Calculated properties

formula  space group  method  remark  energy of formation [eV per atom]
TaMn3Ni12  P4/mmm  HSE06 hybrid DFT  doubtful  -0.26
Pd3Au3Ag  P63/m  r2SCAN meta-GGA  -  -0.09
tetragonal Pt2CuAl  I4/mmm, no. 139  r2SCAN+SOC  -  -0.73
monoclinic Ag3Al  C2/c, no. 15  MACE-MPA-0 (machine-learned potential)  -  -0.05